Calculated properties

Li2SrCaN2 [P21/m] (element: Li, temperature: 600, vacancies: 2) was studied in PET-MAD corrected by r2SCAN, by classical dynamics, where its log σ_ion (or upper bound) for Li at T = 600 K and 2% Li-site vacancy concentration equals 0.26 log₁₀ of S/cm and its Li diffusion activation energy Ea (2% of Li sites vacant, MD with a DFT-corrected MLIP) equals 0.00 eV.